Calculated properties

HSE06 gives neutral V_H in KSrRhH6 [F-43m] (supercell size: 36 atoms) a calculated maximum gap around the Fermi energy of 1.927 eV, a calculated gap between the highest occupied and lowest unoccupied levels of 1.599 eV, a net magnetic moment of the simulation cell (spin only) of 1 μ_B and a highest spin magnetic moment among all atomic sites of 0.368 μ_B.
DD-r²SCANH gives Ga_In in orthorhombic lanthanum indium oxide (doped with 12.5% gallium) a calculated maximum gap around the Fermi energy of 5.362 eV and a calculated gap between the highest occupied and lowest unoccupied levels of 5.362 eV.
r²SCAN predicts that Te_Mg in calcium titanate-type magnesium aluminium oxide (1/6 substitution) has a calculated maximum gap around the Fermi energy of 2.508 eV and a calculated gap between the highest occupied and lowest unoccupied levels of 2.508 eV.
r²SCAN+rVV10 gives Si_Al in In2CrAlO6 [R3] (1/4 substitution) (remark: doubtful: the moment doesn't fit the electron count, so bands are partly filled on this k-mesh) a calculated maximum gap around the Fermi energy of 1.557 eV and a calculated gap between the highest occupied and lowest unoccupied levels of 0.000 eV.